Computed values

With PBEsol on r2SCAN+rVV10 geometries, we obtain for a free-standing (001) film of 6 cation layers cut from monoclinic (P21/c) Hf0.5Zr0.5O2 (Hf and Zr in alternate planes, 2×1 cell, bare, doped with 1 Ca for Hf and 1 O vacancy per 53 Å² cell, dopants in the outermost cation layer at the face with the lower vacuum level before doping) (remark: not checked against measurements) a dopant solution energy per Ca atom, rock-salt CaO consumed and monoclinic HfO2 released of -0.959 eV per Ca and a Δ(ΔE_vac) on doping (higher minus lower vacuum-level face of the undoped film) of 0.93 eV.

Calculations on a free-standing (101) film of 6 cation layers cut from anatase (I41/amd) TiO2 (2×1 cell, bare, doped with 1 Ca for Ti and 1 O vacancy per 39 Å² cell, dopants in the second cation layer) with r2SCAN+rVV10 (remark: not checked against measurements) yield a solution energy (taking up rock-salt CaO and giving off rutile TiO2) of 1.493 eV per Ca and a change in vacuum-level offset upon doping (face nearer the dopants minus far face) of -0.04 eV.

With LDA on r2SCAN+rVV10 geometries, we obtain for a free-standing HfO2 slab (parent phase: monoclinic P21/c, orientation: (-111), cation layers: 6) (unpassivated, 44 Å² cell containing 1 Ca_Hf and 1 oxygen vacancy, dopants in the second cation layer from the surface) (remark: not checked against measurements; includes a move of the O vacancy to the surface) a dopant solution energy per Ca atom, rock-salt CaO consumed and monoclinic HfO2 released of 0.557 eV per Ca and a change in vacuum-level offset upon doping (face nearer the dopants minus far face) of -0.69 eV.